amorphous InGaZnO4 generated with a cooling rate of 270 K/ps, O atom (bonded to 2 Ga and 1 Zn; 3.23 Å from the defect) at an O vacancy holding one H (charge +1; as H on metal; the missing O was bonded to 1 In and 3 Zn; nearest metals Zn at 1.9 Å, Zn at 1.9 Å, Zn at 2.3 Å, In at 2.4 Å and Ga at 3.6 Å)
functional: r²SCAN
remark: such values missed their lab check; a learned potential made the glass
C_Q (e²qQ/h) of ¹⁷O: 5.56 MHz
electric-field-gradient (EFG) asymmetry η: 0.58

amorphous In-Zn-O with In:Zn = 5:1, O atom (bonded to 4 In; 3.11 Å from the defect) at an O vacancy (charge +2; the missing O was bonded to 3 In and 1 Zn; nearest metals Zn at 2.5 Å, In at 2.6 Å, In at 2.7 Å, In at 2.7 Å and In at 3.0 Å)
functional: HSE06 on r2SCAN geometries
remark: such values missed their lab check; a learned potential made the glass
C_Q (e²qQ/h) of ¹⁷O: 1.38 MHz

amorphous In-Ga-Zn oxide (In:Ga:Zn = 4:2:3), O atom (bonded to 2 In and 2 Ga; 3.08 Å from the defect) at an O vacancy holding one H (charge -1; as H on metal; the missing O was bonded to 1 In, 1 Ga and 1 Zn; nearest metals Zn at 1.8 Å, In at 1.8 Å, In at 2.8 Å, In at 2.9 Å and Ga at 3.1 Å)
functional: LAK on r2SCAN geometries
remark: such values missed their lab check; a learned potential made the glass; metals trap two of the electrons, and in HSE06 such forms are almost never as stable as charge +1; the sign means little, as η is near 1
C_Q (e²qQ/h) of ¹⁷O: 1.74 MHz

non-crystalline In–Ga–Zn oxide with [In]:[Ga]:[Zn] = 1:4:1, O atom (bonded to 1 In and 2 Ga; 3.23 Å from the defect) at an O vacancy (charge +2; the missing O was bonded to 1 In and 2 Ga; nearest metals Ga at 2.1 Å, Ga at 2.3 Å, Ga at 2.5 Å, In at 2.9 Å and Ga at 2.9 Å)
functional: HSE06 on r2SCAN geometries
remark: such values missed their lab check; a learned potential made the glass
C_Q (e²qQ/h) of ¹⁷O: 5.93 MHz

amorphous In2O3, O atom (bonded to 4 In at 2.10 to 2.38 Å), defect-free, quenched sample 2
functional: LAK on r2SCAN geometries
remark: such values missed their lab check; a learned potential made the glass; the sign means little, as η is near 1
C_Q (e²qQ/h) of ¹⁷O: -2.15 MHz

non-crystalline In–Ga–Zn oxide with [In]:[Ga]:[Zn] = 1:2:1, O atom (bonded to 1 In and 2 Ga at 1.85 to 2.28 Å), pristine, quenched model 3
functional: r²SCAN
remark: such values missed their lab check; a learned potential made the glass
C_Q (e²qQ/h) of ¹⁷O: -3.07 MHz
electric-field-gradient (EFG) asymmetry η: 0.70

amorphous In-Ga-Zn oxide (In:Ga:Zn = 10:1:1), O atom (bonded to 2 In, 1 Ga and 1 Zn; 3.18 Å from the defect) at interstitial H (charge -1; as H on metal; nearest metals In at 1.8 Å, In at 2.0 Å, Ga at 3.2 Å, In at 3.3 Å and Zn at 3.5 Å)
functional: LAK on r2SCAN geometries
remark: such values missed their lab check; a learned potential made the glass; usually not the lowest form at this charge
C_Q (e²qQ/h) of ¹⁷O: 2.91 MHz

non-crystalline In–Ga–Zn oxide with [In]:[Ga]:[Zn] = 5:1:3, O atom (bonded to 4 In at 2.10 to 2.23 Å), pristine, quenched model 1
functional: r²SCAN
remark: such values missed their lab check; a learned potential made the glass
C_Q (e²qQ/h) of ¹⁷O: 2.48 MHz
electric-field-gradient (EFG) asymmetry η: 0.78

amorphous In-Ga-O with In:Ga = 1:5, O atom (bonded to 1 In and 3 Ga; 2.61 Å from the defect) at an O vacancy holding one H (charge +1; as H on metal; the missing O was bonded to 1 In and 2 Ga; nearest metals Ga at 1.8 Å, In at 2.2 Å, Ga at 2.3 Å, Ga at 3.4 Å and Ga at 3.7 Å)
functional: r²SCAN
remark: such values missed their lab check; a learned potential made the glass
C_Q (e²qQ/h) of ¹⁷O: 2.35 MHz
electric-field-gradient (EFG) asymmetry η: 0.71

amorphous In-Ga-Zn oxide (In:Ga:Zn = 2:1:2), O atom (bonded to 2 In and 1 Ga; 2.89 Å from the defect) at interstitial H (charge +1; as a hydroxyl; nearest metals Zn at 2.4 Å, Zn at 2.5 Å, In at 2.8 Å, Ga at 3.0 Å and In at 3.1 Å)
functional: r²SCAN
remark: such values missed their lab check; a learned potential made the glass
C_Q (e²qQ/h) of ¹⁷O: 5.28 MHz
electric-field-gradient (EFG) asymmetry η: 0.48

amorphous In-Ga-Zn oxide (In:Ga:Zn = 1:1:2), O atom (bonded to 1 In, 1 Ga and 1 Zn at 1.83 to 2.03 Å), defect-free, quenched sample 6
functional: r²SCAN
remark: such values missed their lab check; a learned potential made the glass
C_Q (e²qQ/h) of ¹⁷O: 5.19 MHz
electric-field-gradient (EFG) asymmetry η: 0.66

amorphous In-Ga-Zn oxide (In:Ga:Zn = 1:3:2), O atom (bonded to 2 Ga and 1 Zn; 2.78 Å from the defect) at an O vacancy holding one H (charge +1; as H on metal; the missing O was bonded to 1 In and 2 Ga; nearest metals Ga at 1.8 Å, In at 2.1 Å, Ga at 2.8 Å, Ga at 3.2 Å and Ga at 3.2 Å)
functional: LAK on r2SCAN geometries
remark: such values missed their lab check; a learned potential made the glass
C_Q (e²qQ/h) of ¹⁷O: 4.98 MHz

amorphous In-Ga oxide (In:Ga = 3:1), O atom (bonded to 2 In and 1 Ga at 1.84 to 2.17 Å), defect-free, quenched sample 1
functional: r2SCAN with semicore states
remark: such values missed their lab check; a learned potential made the glass
C_Q (e²qQ/h) of ¹⁷O: 5.01 MHz

non-crystalline In–Ga–Zn oxide with [In]:[Ga]:[Zn] = 1:1:4, O atom (bonded to 1 Ga and 2 Zn; 3.98 Å from the defect) at an O vacancy holding one H (charge -1; as H on metal; the missing O was bonded to 1 In and 3 Zn; nearest metals Zn at 1.6 Å, Zn at 1.8 Å, In at 2.0 Å, Zn at 2.1 Å and Zn at 3.5 Å)
functional: HSE06 on r2SCAN geometries
remark: such values missed their lab check; a learned potential made the glass; it may ionize in a larger cell; metals trap two of the electrons, and in HSE06 such forms are almost never as stable as charge +1
C_Q (e²qQ/h) of ¹⁷O: 5.54 MHz

non-crystalline In–Ga–Zn oxide with [In]:[Ga]:[Zn] = 2:3:1, O atom (bonded to 1 In and 2 Ga; 2.82 Å from the defect) at an O vacancy (charge +2; the missing O was bonded to 1 In and 2 Ga; nearest metals In at 2.1 Å, Ga at 2.3 Å, Ga at 2.5 Å, Ga at 2.6 Å and Ga at 3.5 Å)
functional: LAK on r2SCAN geometries
remark: such values missed their lab check; a learned potential made the glass; the sign means little, as η is near 1
C_Q (e²qQ/h) of ¹⁷O: 5.21 MHz

non-crystalline In–Ga–Zn oxide with [In]:[Ga]:[Zn] = 2:1:1, O atom (bonded to 3 In and 1 Zn; 2.90 Å from the defect) at interstitial H (charge -1; as H on metal; nearest metals Zn at 1.6 Å, In at 1.8 Å, In at 3.2 Å, In at 3.4 Å and Ga at 3.5 Å)
functional: HSE06 on r2SCAN geometries
remark: such values missed their lab check; a learned potential made the glass; usually not the lowest form at this charge; includes a lasting rearrangement of the glass
C_Q (e²qQ/h) of ¹⁷O: -2.17 MHz

non-crystalline In–Ga–Zn oxide with [In]:[Ga]:[Zn] = 4:1:1, O atom (bonded to 3 In and 1 Zn; 3.21 Å from the defect) at interstitial H (charge -1; as H on metal; nearest metals In at 1.8 Å, In at 1.9 Å, Zn at 3.1 Å, In at 3.3 Å and Ga at 3.3 Å)
functional: HSE06 on r2SCAN geometries
remark: such values missed their lab check; a learned potential made the glass; usually not the lowest form at this charge; the sign means little, as η is near 1
C_Q (e²qQ/h) of ¹⁷O: 2.03 MHz

amorphous In-Zn oxide (In:Zn = 1:3), O atom (bonded to 1 In and 3 Zn; 2.81 Å from the defect) at an O vacancy holding one H (charge +1; as H on metal; the missing O was bonded to 2 In and 2 Zn; nearest metals Zn at 1.8 Å, Zn at 2.3 Å, In at 2.5 Å, In at 2.6 Å and Zn at 2.8 Å)
functional: HSE06 on r2SCAN geometries
remark: such values missed their lab check; a learned potential made the glass
C_Q (e²qQ/h) of ¹⁷O: 1.01 MHz

amorphous In-Ga-Zn oxide (In:Ga:Zn = 2:2:1), O atom (bonded to 1 In and 2 Ga; 3.11 Å from the defect) at interstitial H (charge -1; as H on metal; nearest metals In at 1.8 Å, In at 1.9 Å, Ga at 2.7 Å, Ga at 3.2 Å and In at 3.4 Å)
functional: HSE06 on r2SCAN geometries
remark: such values missed their lab check; a learned potential made the glass; usually not the lowest form at this charge
C_Q (e²qQ/h) of ¹⁷O: 6.10 MHz

amorphous Ga-Zn-O with Ga:Zn = 1:5, O atom (bonded to 1 Ga and 3 Zn at 1.88 to 2.04 Å), pristine, quenched model 1
functional: HSE06 on r2SCAN geometries
remark: such values missed their lab check; a learned potential made the glass
C_Q (e²qQ/h) of ¹⁷O: 3.13 MHz

non-crystalline In–Ga–Zn oxide with [In]:[Ga]:[Zn] = 1:3:6, O atom (bonded to 1 Ga and 2 Zn; 3.21 Å from the defect) at an O vacancy holding one H (charge +1; as H on metal; the missing O was bonded to 1 In and 2 Zn; nearest metals Zn at 1.9 Å, In at 2.1 Å, Zn at 2.4 Å, Zn at 3.0 Å and Zn at 3.0 Å)
functional: r²SCAN
remark: such values missed their lab check; a learned potential made the glass
C_Q (e²qQ/h) of ¹⁷O: 6.07 MHz
electric-field-gradient (EFG) asymmetry η: 0.09

amorphous In-Zn-O with In:Zn = 1:5, O atom (bonded to 2 In and 3 Zn; 3.31 Å from the defect) at an O vacancy (charge 0; the missing O was bonded to 1 In and 3 Zn; nearest metals Zn at 1.7 Å, Zn at 1.8 Å, Zn at 2.1 Å, In at 2.2 Å and Zn at 2.9 Å)
functional: LAK on r2SCAN geometries
remark: such values missed their lab check; a learned potential made the glass; it may ionize in a larger cell; the sign means little, as η is near 1
C_Q (e²qQ/h) of ¹⁷O: -2.68 MHz

amorphous In-Ga-O with In:Ga = 1:2, O atom (bonded to 3 Ga at 1.85 to 1.96 Å), pristine, quenched model 2
functional: HSE06 on r2SCAN geometries
remark: such values missed their lab check; a learned potential made the glass
C_Q (e²qQ/h) of ¹⁷O: 5.06 MHz

amorphous Ga2O3, O atom (bonded to 3 Ga; 2.65 Å from the defect) at an O vacancy holding one H (charge +1; as H on metal; the missing O was bonded to 4 Ga; nearest metals Ga at 1.8 Å, Ga at 2.1 Å, Ga at 2.2 Å, Ga at 2.3 Å and Ga at 3.4 Å)
functional: LAK on r2SCAN geometries
remark: such values missed their lab check; a learned potential made the glass
C_Q (e²qQ/h) of ¹⁷O: 4.45 MHz

amorphous In-Ga oxide (In:Ga = 2:1), O atom (bonded to 4 In; 2.58 Å from the defect) at interstitial H (charge -1; as a hydroxyl; nearest metals In at 2.4 Å, In at 2.5 Å, In at 2.6 Å, Ga at 2.8 Å and In at 3.1 Å)
functional: r²SCAN
remark: such values missed their lab check; a learned potential made the glass; the structure isn't a minimum in HSE06; it may ionize in a larger cell; metals trap two of the electrons, and in HSE06 such forms are almost never as stable as charge +1
C_Q (e²qQ/h) of ¹⁷O: -2.32 MHz
electric-field-gradient (EFG) asymmetry η: 0.55

non-crystalline In–Ga–Zn oxide with [In]:[Ga]:[Zn] = 3:1:1, O atom (bonded to 4 In; 3.52 Å from the defect) at interstitial H (charge -1; as a hydroxyl; nearest metals In at 2.7 Å, In at 2.7 Å, In at 3.0 Å, In at 3.3 Å and In at 3.5 Å)
functional: HSE06 on r2SCAN geometries
remark: such values missed their lab check; a learned potential made the glass; it may ionize in a larger cell; metals trap two of the electrons, and in HSE06 such forms are almost never as stable as charge +1
C_Q (e²qQ/h) of ¹⁷O: 2.29 MHz